At the LC-ωPBE-D3(BJ)/SMD//B3LYP-D4 level, the aqueous cleavage of the As-O bond of As(OH)2-OAs(OH)2 (a cluster model of the native oxide of a III-V compound of As) by OH⁻ (plus 3 explicit H2O, etchant conc. 1 M, proceeding associatively) (remark: this method missed its lab check) shows a Gibbs energy of the reactant complex relative to the separated reactants (25 °C) of -7.6 kJ/mol, a Gibbs energy of the first transition state relative to the separated reactants (As-O forms, 25 °C) of 43.3 kJ/mol, a Gibbs energy of the intermediate relative to the separated reactants (adduct, 25 °C) of 38.8 kJ/mol, a Gibbs energy of the second transition state relative to the separated reactants (As-O breaks, 25 °C) of 50.9 kJ/mol and a Gibbs energy of the product complex relative to the separated reactants (25 °C) of -8.7 kJ/mol.
At the ωB97M-V/SMD//B3LYP-D4 level, the reaction of H3PO4 with GeH2(OH)–SGeH3 (model compound for GeS2) that cleaves the Ge–S linkage in aqueous solution (3 additional explicit water molecules, 1 M etchant, direct pathway without adduct formation) (remark: this method missed its lab check) shows a Gibbs energy of the reactant complex relative to the separated reactants (25 °C) of 19.5 kJ/mol, a Gibbs energy of the transition state relative to the separated reactants (Ge-O forms, Ge-S breaks and 2 H transfers, 25 °C) of 86.2 kJ/mol and a Gibbs energy of the product complex relative to the separated reactants (25 °C) of 33.4 kJ/mol.
According to r²SCAN-D4/SMD//B3LYP-D4, the aqueous cleavage of the Si-H bond of Si(GeH3)(OH)2-H (a cluster model of SiGe) by HF2⁻ (3 further explicit waters, etchant at 1 mol/L, associative path) (remark: this method missed its lab check) has a Gibbs energy of the reactant complex relative to the separated reactants (25 °C) of 3.6 kJ/mol, a Gibbs energy of the first transition state relative to the separated reactants (Si-F forms and 2 H transfers, 25 °C) of 43.6 kJ/mol, a Gibbs energy of the intermediate relative to the separated reactants (adduct, 25 °C) of 20.1 kJ/mol, a Gibbs energy of the second transition state relative to the separated reactants (Si-H breaks and H transfer, 25 °C) of 35.1 kJ/mol and a Gibbs energy of the product complex relative to the separated reactants (25 °C) of -96.1 kJ/mol.
At the ωB97M-V/SMD//B3LYP-D4 level, aq. HO2⁻ oxidation of SiH2(OH)-SiH2F (Si-Si bond, Si cluster model) (microsolvated by 3 additional H2O, c(etchant) = 1 mol/L, oxidation in multiple steps) (remark: this method missed its lab check) shows a Gibbs energy of the reactant complex relative to the separated reactants (25 °C) of -18.8 kJ/mol, a Gibbs energy of the first transition state relative to the separated reactants (Si-O forms and 2 H transfers, 25 °C) of 3.0 kJ/mol, a Gibbs energy of the intermediate relative to the separated reactants (with the bond whole, 25 °C) of -37.5 kJ/mol, a Gibbs energy of the second transition state relative to the separated reactants (Si-O forms, Si-Si breaks, O-O breaks and 3 H transfers, 25 °C) of -9.7 kJ/mol and a Gibbs energy of the product complex relative to the separated reactants (25 °C) of -600.4 kJ/mol.
According to PBE0-D3(BJ)/SMD//B3LYP-D4, the aqueous oxidation of the Si-Ge bond of SiH2F-GeH3 (a cluster model of SiGe) by HO2⁻ (3 further explicit waters, etchant at 1 mol/L, multistep oxidation) (remark: this method missed its lab check) has a Gibbs energy of the reactant complex relative to the separated reactants (25 °C) of 23.1 kJ/mol, a Gibbs energy of the intermediate relative to the separated reactants (adduct, 25 °C) of -35.0 kJ/mol, a Gibbs energy of the second transition state relative to the separated reactants (Ge-O forms, Si-Ge breaks and O-O breaks, 25 °C) of -10.8 kJ/mol and a Gibbs energy of the product complex relative to the separated reactants (25 °C) of -449.3 kJ/mol.
At the DLPNO-CCSD(T)/CBS//B3LYP-D4 plus ωB97M-V/SMD solvation level, OH⁻-mediated Si–N bond breaking in the Si(NH2)2(OH)-NHSiH3 cluster model of silicon nitride in water (1 further explicit water, etchant at 1 mol/L, associative path) (remark: this method missed its lab check; with so few waters the separated reactants lie too high, so the etchant seems too reactive) shows a Gibbs energy of the reactant complex relative to the separated reactants (25 °C) of -9.7 kJ/mol, a Gibbs energy of the first transition state relative to the separated reactants (Si-O forms, 25 °C) of 44.8 kJ/mol, a Gibbs energy of the intermediate relative to the separated reactants (adduct, 25 °C) of 10.7 kJ/mol, a Gibbs energy of the second transition state relative to the separated reactants (Si-N breaks and 2 H transfers, 25 °C) of 43.2 kJ/mol and a Gibbs energy of the product complex relative to the separated reactants (25 °C) of -31.8 kJ/mol.
According to LC-ωPBE-D3(BJ)/SMD//B3LYP-D4, the aqueous oxidation of the Ge-Si bond of GeH(SiH3)F-SiH3 (a cluster model of SiGe) by H2O2 (3 further explicit waters, etchant at 1 mol/L, multistep oxidation) (remark: this method missed its lab check) has a Gibbs energy of the reactant complex relative to the separated reactants (25 °C) of 24.8 kJ/mol, a Gibbs energy of the first intermediate relative to the separated reactants (with the bond whole, 25 °C) of 86.7 kJ/mol, a Gibbs energy of the second intermediate relative to the separated reactants (with the bond broken and nothing in its place, 25 °C) of 94.6 kJ/mol, a Gibbs energy of the third transition state relative to the separated reactants (Ge-O forms, O-O breaks and 2 H transfers, 25 °C) of 127.0 kJ/mol and a Gibbs energy of the product complex relative to the separated reactants (25 °C) of -419.4 kJ/mol.
At the r²SCAN-D4/SMD//B3LYP-D4 level, the aqueous cleavage of the Si-O bond of Si(OH)3-OCH3 (a cluster model of deposited SiO2) by F⁻ (3 further explicit waters, etchant at 1 mol/L, associative path) (remark: this method missed its lab check) shows a Gibbs energy of the reactant complex relative to the separated reactants (25 °C) of 1.0 kJ/mol, a Gibbs energy of the first transition state relative to the separated reactants (Si-F forms, 25 °C) of 35.3 kJ/mol, a Gibbs energy of the intermediate relative to the separated reactants (adduct, 25 °C) of 22.3 kJ/mol, a Gibbs energy of the second transition state relative to the separated reactants (Si-O breaks and 2 H transfers, 25 °C) of 58.3 kJ/mol and a Gibbs energy of the product complex relative to the separated reactants (25 °C) of 12.2 kJ/mol.
According to PBE0-D3(BJ)/SMD//B3LYP-D4, the aqueous oxidation of the Si-Ge bond of Si(GeH3)(OH)2-GeH3 (a cluster model of SiGe) by Cl2 (3 further explicit waters, etchant at 1 mol/L, one-step oxidation) (remark: this method missed its lab check) has a Gibbs energy of the reactant complex relative to the separated reactants (25 °C) of 14.0 kJ/mol, a Gibbs energy of the transition state relative to the separated reactants (Si-Cl forms, Ge-Cl forms, Si-Ge breaks and Cl-Cl breaks, 25 °C) of 54.2 kJ/mol and a Gibbs energy of the product complex relative to the separated reactants (25 °C) of -351.4 kJ/mol.
At the LC-ωPBE-D3(BJ)/SMD//B3LYP-D4 level, the reaction of the OH⁻ anion with Si(OH)3–OSiH3 (model compound for SiO2) that cleaves the Si–O linkage in water (plus 2 explicit H2O, etchant conc. 1 M, proceeding associatively) (remark: this method missed its lab check) shows a Gibbs energy of the reactant complex relative to the separated reactants (25 °C) of -22.4 kJ/mol, a Gibbs energy of the first transition state relative to the separated reactants (Si-O forms, 25 °C) of 31.2 kJ/mol, a Gibbs energy of the intermediate relative to the separated reactants (adduct, 25 °C) of -0.6 kJ/mol, a Gibbs energy of the second transition state relative to the separated reactants (Si-O breaks, 25 °C) of 19.6 kJ/mol and a Gibbs energy of the product complex relative to the separated reactants (25 °C) of -21.4 kJ/mol.
According to r²SCAN-D4/SMD//B3LYP-D4, the cleavage of the Ti-O bond in Ti(OH)3-OSi(OH)3 (a model cluster for Ti silicate) by aqueous H3PO4 (plus 3 explicit H2O, etchant conc. 1 M, route beginning with attachment of the incoming group to the metal) (remark: this method missed its lab check; includes the metal's uptake of water; the metal may hold too few waters; forms with a further bridge, which can be much lower, were left out) has a Gibbs energy of the reactant complex relative to the separated reactants (25 °C) of -14.2 kJ/mol, a Gibbs energy of the first transition state relative to the separated reactants (Ti-O forms, 25 °C) of -10.6 kJ/mol, a Gibbs energy of the first intermediate relative to the separated reactants (with the bond whole and a new group other than water on the metal, 25 °C) of -32.7 kJ/mol, a Gibbs energy of the second transition state relative to the separated reactants (H transfer, 25 °C) of -0.2 kJ/mol, a Gibbs energy of the second intermediate relative to the separated reactants (with the bond whole and a new group other than water on the metal, 25 °C) of -5.9 kJ/mol and a Gibbs energy of the third transition state relative to the separated reactants (Ti-O breaks, 25 °C) of 1.7 kJ/mol.
At the r²SCAN-D4/SMD//B3LYP-D4 level, Si-N bond breaking in silicon nitride (modeled by the cluster SiF3-NHSiH3) by H2O with assistance from 1,2-ethanediamine in aqueous solution (plus 3 explicit H2O, etchant conc. 1 M, proceeding associatively) (remark: this method missed its lab check) shows a Gibbs energy of the reactant complex relative to the separated reactants (25 °C) of 19.7 kJ/mol, a Gibbs energy of the first intermediate relative to the separated reactants (adduct, 25 °C) of -12.7 kJ/mol, a Gibbs energy of the second transition state relative to the separated reactants (2 H transfers, 25 °C) of -17.6 kJ/mol, a Gibbs energy of the second intermediate relative to the separated reactants (adduct, 25 °C) of -58.3 kJ/mol, a Gibbs energy of the third transition state relative to the separated reactants (H transfer, 25 °C) of -17.0 kJ/mol and a Gibbs energy of the third intermediate relative to the separated reactants (adduct, 25 °C) of -27.4 kJ/mol.
According to LC-ωPBE-D3(BJ)/SMD//B3LYP-D4, boron–fluorine bond rupture by water in [B(OH)3–F]⁻(aq) (3 further explicit waters, in pure water, dissociative path) (remark: this method missed its lab check) has a Gibbs energy of the reactant complex relative to the separated reactants (25 °C) of 12.4 kJ/mol, a Gibbs energy of the first transition state relative to the separated reactants (B-F breaks, 25 °C) of 42.3 kJ/mol, a Gibbs energy of the intermediate relative to the separated reactants (with the bond broken and nothing in its place, 25 °C) of 8.5 kJ/mol, a Gibbs energy of the second transition state relative to the separated reactants (B-O forms, 25 °C) of 45.9 kJ/mol and a Gibbs energy of the product complex relative to the separated reactants (25 °C) of 34.9 kJ/mol.
According to ωB97M-V/C-PCM//B3LYP-D4, water attack on the SiN_x model cluster Si(NH2)F2-N(SiH3)2 in the aqueous phase with rupture of the Si–N bond (pure water, 3 explicit water molecules added, via the associative pathway) (remark: this method missed its lab check) has a Gibbs energy of the reactant complex relative to the separated reactants (25 °C) of 26.1 kJ/mol, a Gibbs energy of the first transition state relative to the separated reactants (Si-O forms, 25 °C) of 33.9 kJ/mol, a Gibbs energy of the first intermediate relative to the separated reactants (adduct, 25 °C) of 29.0 kJ/mol, a Gibbs energy of the second transition state relative to the separated reactants (3 H transfers, 25 °C) of 37.6 kJ/mol, a Gibbs energy of the second intermediate relative to the separated reactants (adduct, 25 °C) of -14.6 kJ/mol and a Gibbs energy of the third transition state relative to the separated reactants (Si-O forms, 25 °C) of 0.9 kJ/mol.
According to r²SCAN-D4/SMD//B3LYP-D4, the oxidation of the Si–Ge bond in the SiGe cluster model SiF3-GeH3 by HO2⁻ in water (microsolvated by 3 additional H2O, c(etchant) = 1 mol/L, oxidation in multiple steps) (remark: this method missed its lab check) has a Gibbs energy of the reactant complex relative to the separated reactants (25 °C) of 18.6 kJ/mol, a Gibbs energy of the intermediate relative to the separated reactants (adduct, 25 °C) of -58.1 kJ/mol, a Gibbs energy of the second transition state relative to the separated reactants (Ge-O forms, Si-Ge breaks, O-O breaks and H transfer, 25 °C) of -60.8 kJ/mol and a Gibbs energy of the product complex relative to the separated reactants (25 °C) of -518.0 kJ/mol.
At the r²SCAN-D4/SMD//B3LYP-D4 level, the aqueous cleavage of the Si-O bond of Si(OSi(OH)3)F2-OSi(OH)3 (a cluster model of SiO2) by OH⁻ (plus 3 explicit H2O, etchant conc. 1 M, proceeding associatively) (remark: this method missed its lab check) shows a Gibbs energy of the reactant complex relative to the separated reactants (25 °C) of -55.2 kJ/mol, a Gibbs energy of the first transition state relative to the separated reactants (Si-O forms and H transfer, 25 °C) of -33.0 kJ/mol, a Gibbs energy of the intermediate relative to the separated reactants (adduct, 25 °C) of -67.0 kJ/mol, a Gibbs energy of the second transition state relative to the separated reactants (Si-O breaks, 25 °C) of -19.9 kJ/mol and a Gibbs energy of the product complex relative to the separated reactants (25 °C) of -49.6 kJ/mol.
At the ωB97M-V/C-PCM//B3LYP-D4 level, the aqueous cleavage of the Ge-Ge bond of Ge(GeH3)(OH)2-GeH3 (a cluster model of germanium) by water (helped by F⁻) (3 further explicit waters, etchant at 1 mol/L, direct path with no adduct) (remark: this method missed its lab check) shows a Gibbs energy of the reactant complex relative to the separated reactants (25 °C) of 14.5 kJ/mol, a Gibbs energy of the first transition state relative to the separated reactants (Ge-O forms, Ge-Ge breaks and H transfer, 25 °C) of 100.8 kJ/mol, a Gibbs energy of the first intermediate relative to the separated reactants (with the bond broken and a new group on the center, 25 °C) of 94.0 kJ/mol, a Gibbs energy of the second intermediate relative to the separated reactants (with the bond broken and a new group on the center, 25 °C) of 106.1 kJ/mol, a Gibbs energy of the third transition state relative to the separated reactants (H transfer, 25 °C) of 103.9 kJ/mol and a Gibbs energy of the product complex relative to the separated reactants (25 °C) of 0.1 kJ/mol.
According to LC-ωPBE-D3(BJ)/SMD//B3LYP-D4, the aqueous cleavage of the Si-N bond of Si(OH)3-NHSiH3 (a cluster model of silicon nitride) by F⁻ with NH4⁺ (3 further explicit waters, etchant at 1 mol/L, its parts already together, associative path) (remark: this method missed its lab check) has a Gibbs energy of the reactant complex relative to the separated reactants (25 °C) of 10.7 kJ/mol, a Gibbs energy of the first transition state relative to the separated reactants (Si-F forms, 25 °C) of 43.4 kJ/mol, a Gibbs energy of the first intermediate relative to the separated reactants (adduct, 25 °C) of 32.6 kJ/mol, a Gibbs energy of the second transition state relative to the separated reactants (H transfer, 25 °C) of 39.3 kJ/mol, a Gibbs energy of the second intermediate relative to the separated reactants (adduct, 25 °C) of 21.0 kJ/mol and a Gibbs energy of the product complex relative to the separated reactants (25 °C) of 1.9 kJ/mol.
According to PBE0-D3(BJ)/SMD//B3LYP-D4, the reaction of the OH⁻ anion with Si(OH)2F–OSiH3 (model compound for SiO2) that cleaves the Si–O linkage in water (plus 3 explicit H2O, etchant conc. 1 M, proceeding associatively) (remark: this method missed its lab check) has a Gibbs energy of the reactant complex relative to the separated reactants (25 °C) of -29.9 kJ/mol, a Gibbs energy of the first transition state relative to the separated reactants (Si-O forms and 2 H transfers, 25 °C) of 28.7 kJ/mol, a Gibbs energy of the intermediate relative to the separated reactants (adduct, 25 °C) of -20.5 kJ/mol, a Gibbs energy of the second transition state relative to the separated reactants (Si-O breaks, 25 °C) of 8.5 kJ/mol and a Gibbs energy of the product complex relative to the separated reactants (25 °C) of -29.6 kJ/mol.
At the DLPNO-CCSD(T)/CBS//B3LYP-D4 plus ωB97M-V/SMD solvation level, silicon–chlorine bond scission in SiCl2(OH)-Cl on reaction with HF2⁻ under aqueous conditions (plus 3 explicit H2O, etchant conc. 1 M, proceeding associatively) (remark: this method missed its lab check) shows a Gibbs energy of the reactant complex relative to the separated reactants (25 °C) of 24.7 kJ/mol, a Gibbs energy of the first transition state relative to the separated reactants (Si-F forms and H transfer, 25 °C) of 36.4 kJ/mol, a Gibbs energy of the intermediate relative to the separated reactants (adduct, 25 °C) of -21.1 kJ/mol, a Gibbs energy of the second transition state relative to the separated reactants (Si-Cl breaks, 25 °C) of -13.9 kJ/mol and a Gibbs energy of the product complex relative to the separated reactants (25 °C) of -74.5 kJ/mol.
At the r²SCAN-D4/SMD//B3LYP-D4 level, the aqueous etch step in which H2O, aided by H3PO4, breaks the Si-N bond of Si(OH)-NH at one corner of the silicon nitride model cage Si4(NH)6 with H on the other corners (plus 3 explicit H2O, etchant conc. 1 M, proceeding associatively) (remark: this method missed its lab check) shows a Gibbs energy of the reactant complex relative to the separated reactants (25 °C) of -21.8 kJ/mol, a Gibbs energy of the first transition state relative to the separated reactants (Si-O forms, 25 °C) of 8.6 kJ/mol, a Gibbs energy of the first intermediate relative to the separated reactants (adduct, 25 °C) of -38.3 kJ/mol, a Gibbs energy of the second transition state relative to the separated reactants (H transfer, 25 °C) of -19.0 kJ/mol, a Gibbs energy of the second intermediate relative to the separated reactants (adduct, 25 °C) of -45.1 kJ/mol and a Gibbs energy of the third transition state relative to the separated reactants (Si-O forms, 25 °C) of 7.6 kJ/mol.
According to r²SCAN-D4/SMD//B3LYP-D4, the aqueous cleavage of the Si-N bond of Si(OSiH3)(NH2)2-NHSiH3 (a cluster model of silicon oxynitride) by OH⁻ (3 further explicit waters, etchant at 1 mol/L, associative path) (remark: this method missed its lab check) has a Gibbs energy of the reactant complex relative to the separated reactants (25 °C) of 22.1 kJ/mol, a Gibbs energy of the first transition state relative to the separated reactants (Si-O forms, 25 °C) of 51.4 kJ/mol, a Gibbs energy of the first intermediate relative to the separated reactants (adduct, 25 °C) of 13.1 kJ/mol, a Gibbs energy of the second transition state relative to the separated reactants (H transfer, 25 °C) of 39.5 kJ/mol, a Gibbs energy of the second intermediate relative to the separated reactants (adduct, 25 °C) of 45.4 kJ/mol and a Gibbs energy of the product complex relative to the separated reactants (25 °C) of -27.2 kJ/mol.
According to PBE0-D3(BJ)/SMD//B3LYP-D4, the aqueous cleavage of the Si-Ge bond of SiH2(GeH3)-GeH3 (a cluster model of SiGe) by two HF (3 further explicit waters, etchant at 1 mol/L, its parts already together, direct path with no adduct) (remark: this method missed its lab check) has a Gibbs energy of the reactant complex relative to the separated reactants (25 °C) of 27.8 kJ/mol, a Gibbs energy of the transition state relative to the separated reactants (Si-F forms, Si-Ge breaks and 5 H transfers, 25 °C) of 115.2 kJ/mol and a Gibbs energy of the product complex relative to the separated reactants (25 °C) of -9.5 kJ/mol.
According to ωB97M-V/C-PCM//B3LYP-D4, the aqueous cleavage of the Si-O bond of Si(OSiH3)F2-OSiH3 (a cluster model of SiO2) by H2PO4⁻ (3 further explicit waters, etchant at 1 mol/L, associative path) (remark: this method missed its lab check) has a Gibbs energy of the reactant complex relative to the separated reactants (25 °C) of 19.7 kJ/mol, a Gibbs energy of the first intermediate relative to the separated reactants (adduct, 25 °C) of -3.0 kJ/mol, a Gibbs energy of the second transition state relative to the separated reactants (Si-O forms, 25 °C) of 25.9 kJ/mol, a Gibbs energy of the second intermediate relative to the separated reactants (adduct, 25 °C) of 9.7 kJ/mol, a Gibbs energy of the third intermediate relative to the separated reactants (adduct, 25 °C) of 38.6 kJ/mol and a Gibbs energy of the fourth intermediate relative to the separated reactants (adduct, 25 °C) of 27.7 kJ/mol.